Calculated properties

Zn2InSbO6 in R3 by DFT-r2SCAN -> 11 component of the elastic stiffness tensor in Voigt notation 313 GPa, 12 component of the elastic stiffness tensor in Voigt notation 156 GPa, 13 component of the elastic stiffness tensor in Voigt notation 121 GPa, 33 component of the elastic stiffness tensor in Voigt notation 256 GPa, 44 component of the elastic stiffness tensor in Voigt notation 66.7 GPa, 14 component of the elastic stiffness tensor in Voigt notation 3.5 GPa
CaNiO3 in P63/mmc by r2SCAN+U (remark: has imaginary modes) -> high-frequency dielectric constant ε∞ 6.11, refractive index 2.47, birefringence magnitude 0.655, reflectance in the transparent region below the gap 0.180, high-frequency polarizability α∞ 8.20 Å³ per formula unit, frequency of the highest polar LO mode 696 cm-1
Bi4O4Se3 in Amm2 by DFT-r2SCAN (remark: signs depend on the cell's orientation) -> SHG coefficient d33 -34.5 pm/V, SHG coefficient d32 -13.8 pm/V, SHG coefficient d31 -2.07 pm/V
Sr6AlIr2O12 in C2/m by DFT-r2SCAN -> 1D u_rms(Sr) at 0 K 0.039 Å, 1D u_rms(Al) at 0 K 0.044 Å, 1D u_rms(Ir) at 0 K 0.024 Å, 1D u_rms(O) at 0 K 0.059 Å
spinel manganese thiochromite in Fd-3m by DFT-r2SCAN (remark: without LO-TO splitting) -> maximum zone-center phonon frequency (no LO-TO splitting) 376 cm-1
MgRu2O6 in P42/mnm by DFT-r2SCAN -> average phonon frequency of the Mg atoms 319 cm-1, average phonon frequency of the Ru atoms 259 cm-1, average phonon frequency of the O atoms 461 cm-1
AsSe2 in C2/m, holes by HSE06+SOC -> Seebeck coefficient at 900 K and a carrier concentration of 1e+18 cm⁻³ 667 μV K⁻¹, Seebeck coefficient at 900 K and a carrier concentration of 1e+19 cm⁻³ 514 μV K⁻¹, Seebeck coefficient at 900 K and a carrier concentration of 1e+20 cm⁻³ 317 μV K⁻¹, Seebeck coefficient at 900 K and a carrier concentration of 1e+21 cm⁻³ 135 μV K⁻¹
Ag6RuF12 in R-3 by DFT-r2SCAN -> magnetization M 0.00 Bohr magnetons per atom